Simulation summary

| Crystal | Symmetry | System | Theory | Remark | Substitution energy [eV] |
|---|---|---|---|---|---|
| ScCuGe | P31m | aluminum-for-germanium substitution (next to 3 Cu and 6 Sc), 1 of 9 replaced | HSE | - | 1.43 |
| Mg2Cd4SSe5 | Pm | Sb substituting for Se (site 1 of 5), 1 in 10 | PET-OMat-S (machine-learned potential) | - | 2.62 |
| L12 NbIr3 | - | bismuth-for-iridium substitution, 1 of 24 replaced | r2SCAN+SOC | doubtful: it includes the strain energy of another functional's geometry | 3.78 |
| full-Heusler Co2FeAl | - | platinum-for-cobalt substitution, 1 of 16 replaced | r²SCAN | - | -0.92 |
| Nb2FePtSn2 | Fdd2 | P substituting for Sn, 1 in 8 | GGA-PBEsol | - | 0.13 |
| Mg3RhIn3 | P63/mmc | gallium-for-indium substitution, 1 of 12 replaced | WC | doubtful: it includes the strain energy of another functional's geometry | 0.05 |
| Ti6Pt7Al16 | Fm-3m | Ag substituting for Pt (site 1 of 2), 1 in 7 | HSE | - | 3.61 |
| U2FeS5 | C2/c | arsenic-for-sulfur substitution (3-fold site), 1 of 20 replaced | GGA-PBEsol | - | 1.47 |